Simulation summary

crystal & symmetry & system & method & result \\
\hline
ZrNbCN & P2₁/m & - & optB88-vdW & electronic density of states near the Fermi level (within about 0.2 eV) 0.335 states/eV per atom \\
V₂ZrS₅Te & P3m1 & - & rVV10 & electronic density of states near the Fermi level (within about 0.2 eV) 0.583 states/eV per atom; spin polarization near EF -36.64 %; Hill-averaged shear modulus GH 19.23 GPa; VRH Young's modulus 49.99 GPa; stiffness matrix element C11 124.4 GPa; stiffness matrix element C12 44.02 GPa \\
NbAl & Fd3̄m & - & AM05 & electronic density of states near the Fermi level (within about 0.2 eV) 0.835 states/eV per atom \\
Mo₂Ru₃Ni & P3m1 & applied [112̄0]–[11̄00] shear of +2.25% & HSE06 & electronic density of states near the Fermi level (within about 0.2 eV) 0.776 states/eV per atom; strain energy Es 1.917 meV/atom; tangential stress 2.075 GPa \\
HfMoGa & I4mm & - & HSE12s+SOC & electronic density of states near the Fermi level (within about 0.2 eV) 0.749 states/eV per atom; mean Fermi velocity ⟨vF⟩ 2.674 10⁵ m/s \\
Cd₆Ga₂N & Fm3̄m & - & WC & electronic density of states near the Fermi level (within about 0.2 eV) 0.379 states/eV per atom \\
CoRh₂Pd & I4̄m2 & - & SCAN & electronic density of states near the Fermi level (within about 0.2 eV) 1.199 states/eV per atom; mean Fermi velocity ⟨vF⟩ 2.651 10⁵ m/s; spin polarization near EF 0.70 %; maximum site-projected spin moment 2.257 μB \\
InGa3P2Sb2 & P3m1 & +3% biaxial strain in the (0001) plane, other dimensions held & r2SCAN & electronic density of states near the Fermi level (within about 0.2 eV) 0.037 states/eV per atom; strain energy Es 20.85 meV/atom; direction-averaged in-plane stress σip (positive for tension) 4.011 GPa \\